We ran WC on CdPt2Rh (C2/m) and found that its density of states N(E) averaged over approximately E_F ± 0.4 eV is 0.845 states/eV per atom.